Simulation summary

r²SCAN gives erbium disilicide (I4₁/amd, No. 141) a real dielectric function ε_1(633 nm) of -8.9 and an optical dielectric constant (imaginary part, 633 nm) of 24.
r²SCAN predicts that intermetallic Mn₂Pd₉Ga (P4/mmm, No. 123) has a N(E_F) of 0.77 per eV per atom.
r²SCAN predicts that lanthanum copper oxide (LaCuO₃) (P4/mbm, No. 127) has an ab-plane hole mass of 0.60 m_e and an effective mass of holes in the c direction of 0.51 m_e.
r²SCAN gives magnesium rhodium silicide (Mg₃Rh₄Si) (I4/mmm, No. 139) a calculated E_gap of 0.00 eV.